cubic CuNi2Se4 (Fd-3m) by r2SCAN => plasma frequency 2.91 eV, rms Fermi velocity 3.59 ×10⁵ m/s, resistivity times mean free path 22.2 ×10⁻¹⁶ Ω m², spin polarisation of current 78 %
hexagonal Ca2Y3Si3O13 (P63/m) by HSE06 => theoretical least direct gap 1.48 eV
orthorhombic SrHgAl (Imm2) by r2SCAN => volume 26.2 Å³/atom
orthorhombic Ba2GeS3F2 (Pnma) by r2SCAN => electron density of states mass 4.6 m_e, effective density of conduction states at 300 K 2.5e+20 per cm³, distance to the next conduction band 0.00 eV, hole mass 1.6 m_e, hole density of states mass 2.9 m_e, effective density of valence states at 300 K 1.3e+20 per cm³
tetragonal ScNb4Ru5 (P4/mmm) by r2SCAN => interband ε2 (0.5 eV) 100, interband ε2 (0.75 eV) 48, interband ε2 (1 eV) 30, interband ε2 (1.25 eV) 26, interband ε2 (1.5 eV) 23, interband ε2 (2 eV) 24
tetragonal Mn2CoIr (I-4m2) by r2SCAN => sizes of spin moments (with spin-orbit coupling, Mn) 3.53 μB, sizes of spin moments (with spin-orbit coupling, Co) 1.88 μB, sizes of spin moments (with spin-orbit coupling, Ir) 0.34 μB, net spin moment (with spin-orbit coupling) 2.00 μB per formula unit
monoclinic Mg2Rh4Zn3 (C2/m) by r2SCAN => mean Bader charge (Mg) 1.60 e, mean Bader charge (Rh) -0.95 e, mean Bader charge (Zn) 0.21 e
monoclinic LiOsO2F2 (P21/c) by r2SCAN => electrons per atom (filled shells, Os 5d) 5.3, band centre from the valence band top (filled shells, Os 5d) -4.56 eV, electrons per atom (filled shells, O 2p) 4.8, band centre from the valence band top (filled shells, O 2p) -4.71 eV, electrons per atom (filled shells, F 2p) 5.7, band centre from the valence band top (filled shells, F 2p) -5.03 eV
In4SnS8 (R3m) by r2SCAN => distance to the next valence band 0.01 eV
monoclinic BaAu2Al2 (C2/c) by r2SCAN => bulk modulus 66 GPa
tetragonal Mg2MnRh9 (P4/mmm) by r2SCAN => magnetisation 0.22 T, spin polarisation at Fermi level 28 %
rhombohedral La2Ru3Ir (R-3m) by r2SCAN => states at the Fermi level 0.96 per eV per atom